HSE12 run on tetragonal CaCu4Si3 [P4/mmm], Si-site Bi (5-fold site), 1 in 12 finished: density of states within about 0.4 eV of the Fermi level = 0.247 states/eV per atom
SG4 run on tetragonal RhPdCu6 [P4/mmm], neutral vacancy on the Pd sublattice, 32-atom cell finished: density of states within about 0.4 eV of the Fermi level = 0.713 states/eV per atom
GGA-PBEsol run on tetragonal TiCu2Ge [P4/mmm], neutral Cu on the Ti site, 32-atom cell finished: density of states within about 0.4 eV of the Fermi level = 0.553 states/eV per atom
GGA-PBEsol run on tetragonal Ba2Ga3Al4Ge [P-4m2] finished: density of states within about 0.4 eV of the Fermi level = 0.268 states/eV per atom
optB86b-vdW run on tetragonal PtPd5As [P4/mmm] finished: density of states within about 0.4 eV of the Fermi level = 0.863 states/eV per atom
GGA-PBEsol run on HfV3O8 [Cm] finished: density of states within about 0.4 eV of the Fermi level = 0.409 states/eV per atom, spin polarisation near the Fermi level = 88.98 %, largest spin moment on one atom = 0.950 μB
GGA-PBEsol run on hexagonal Cs4Rb2SbBi [P-6m2], Cs-site Ba (next to 1 Bi, 4 Cs, 3 Rb and 3 Sb), 1 in 16 finished: density of states within about 0.4 eV of the Fermi level = 0.261 states/eV per atom
HSE run on tetragonal Mg2PdAu4Zn [P4/mmm], neutral Pd on the Au site, 32-atom cell finished: density of states within about 0.4 eV of the Fermi level = 0.259 states/eV per atom
rVV10 run on trigonal Hf2TiV2S10 [P-3m1], neutral vacancy on the S sublattice (site 2 of 5), 45-atom cell finished: density of states within about 0.4 eV of the Fermi level = 0.472 states/eV per atom, spin polarisation near the Fermi level = 67.66 %, net spin moment of the cell = 7.998 μB, largest spin moment on one atom = 1.111 μB
r²SCAN run on cubic TaFe4Zn [F-43m], Ta-site Mo, 1 in 4 (remark: doubtful) finished: density of states within about 0.4 eV of the Fermi level = 0.605 states/eV per atom, spin polarisation near the Fermi level = 1.53 %, net spin moment of the cell = 29.08 μB, largest spin moment on one atom = 2.257 μB
optB88-vdW run on Y2IrRh [Fm-3m] finished: density of states within about 0.4 eV of the Fermi level = 0.419 states/eV per atom
HSE run on monoclinic W5MoIr5Cu [Pm], W-site Re (site 5 of 5), 1 in 10 finished: density of states within about 0.4 eV of the Fermi level = 0.430 states/eV per atom
r²SCAN-L run on cubic ScIrCoIn [F-43m] finished: density of states within about 0.4 eV of the Fermi level = 0.432 states/eV per atom
r²SCAN+SOC run on orthorhombic Y5SbBi4 [Immm], neutral H in an interstitial position, 30-atom cell finished: density of states within about 0.4 eV of the Fermi level = 0.178 states/eV per atom
r²SCAN+SOC run on tetragonal TiCuSn4 [P4/mcc], Ti-site W, 1 in 4 finished: density of states within about 0.4 eV of the Fermi level = 0.531 states/eV per atom
r²SCAN run on tetragonal Ba5Ga [P4/mmm], Ba-site La (site 2 of 3), 1 in 20 finished: density of states within about 0.4 eV of the Fermi level = 1.332 states/eV per atom